Computed values

Q: What does r²SCAN give for rhombohedral AsNi3Zn2 in R-3m?
A: The width of hyperbolic range is 0.00 eV and the mean interband ε2 from 800 to 2500 nm is 35.

Q: What does r²SCAN give for orthorhombic BaGa3Pt in Cmcm?
A: The width of hyperbolic range is 0.00 eV and the mean interband ε2 from 800 to 2500 nm is 43.

Task: estimate the r²SCAN result for Sr2MgAg in P4/mmm.
Answer: width of hyperbolic range 0.00 eV and mean interband ε2 from 800 to 2500 nm 17

Task: estimate the r²SCAN result for orthorhombic NNiZr3 in Cmcm.
Answer: width of hyperbolic range 0.00 eV and mean interband ε2 from 800 to 2500 nm 33

Task: estimate the r²SCAN result for Cu3AuAl2 in C2/m.
Answer: width of hyperbolic range 0.00 eV and mean interband ε2 from 800 to 2500 nm 43

Task: estimate the r²SCAN result for orthorhombic Y5Zr3 in Cmmm.
Answer: width of hyperbolic range 0.00 eV and mean interband ε2 from 800 to 2500 nm 43

Task: estimate the r²SCAN result for Ca6Mg5Zn in Cmmm.
Answer: width of hyperbolic range 0.00 eV and mean interband ε2 from 800 to 2500 nm 8.1

Task: estimate the r²SCAN result for orthorhombic Co2In2La7 in Cmmm.
Answer: width of hyperbolic range 0.00 eV and mean interband ε2 from 800 to 2500 nm 32

Q: What does r²SCAN give for tetragonal CuGa5 in I4/mcm?
A: The width of hyperbolic range is 0.00 eV and the mean interband ε2 from 800 to 2500 nm is 100.

Task: estimate the r²SCAN result for orthorhombic InRhZn in Cmcm.
Answer: width of hyperbolic range 0.00 eV and mean interband ε2 from 800 to 2500 nm 24

Q: What does r²SCAN give for tetragonal AgGa2Pd3 in P4/mmm?
A: The width of hyperbolic range is 0.00 eV and the mean interband ε2 from 800 to 2500 nm is 21.

Task: estimate the r²SCAN result for trigonal Ca3Mg4Y2 in P-3m1.
Answer: width of hyperbolic range 0.00 eV and mean interband ε2 from 800 to 2500 nm 32

Task: estimate the r²SCAN result for orthorhombic GaY6Zn2 in Immm.
Answer: width of hyperbolic range 0.00 eV and mean interband ε2 from 800 to 2500 nm 38

Task: estimate the r²SCAN result for orthorhombic MoTaW in Fmm2.
Answer: width of hyperbolic range 0.00 eV and mean interband ε2 from 800 to 2500 nm 35

Q: What does r²SCAN give for orthorhombic LaPd in Cmcm?
A: The width of hyperbolic range is 0.00 eV and the mean interband ε2 from 800 to 2500 nm is 18.

Q: What does r²SCAN give for PdCuZn6 in R-3m?
A: The width of hyperbolic range is 0.00 eV and the mean interband ε2 from 800 to 2500 nm is 7.2.